Calculated properties

Compound & Space group & Theory & Remark & Formation energy referenced to the Cmc21 phases of Ge$_2$As$_2$O and Ti$_2$As$_2$O [meV per atom] \\
\hline
Ti3GeAs4O2 & P1 & MACE-MPA-0 (machine-learned potential) & doubtful: the cell and its end members may not have kept one structure & 37.25 \\